First-principles data

[Hartree-Fock] ordered Zn0.5Cd0.25Hg0.25Te0.5Se0.5 (space group C2) (remark: doubtful: it includes the strain energy of another functional's geometry): energy of mixing from Zn2CdHgSe4 and Zn2CdHgTe4 in the I-42m structure = 13.89 meV/atom